Compound; System; Theory; Remark; Areal number density of film Pb to electrode Rh contacts [per nm²]; Minimum Pb(film)–Rh(electrode) interatomic distance d_min [angstrom]; Average Pb(film)–Rh(electrode) contact distance [angstrom]
short-circuited Rh(001)/PbTiO3(001)/Rh(001) capacitor with a tetragonal P4mm film; 17 cation planes thick, ending in PbO, fcc Rh strained to fit the film, abrupt single-domain model, at the interface that the polarization points toward; r²SCAN+rVV10; not checked against measurements; 6.6; 2.65; 2.65